Simulation summary

- Zn at the Σ9 (114)[1-10] symmetric tilt grain boundary in fcc Rh, one solute atom per 1.23 nm²: r²SCAN (remark: not checked against measurements; the host has moments that may be an artifact; the fracture surfaces are metastable) free-surface segregation energy from a substitutional site in bulk Rh (negative if bound) (solute left where the cleavage finds it) -0.33 eV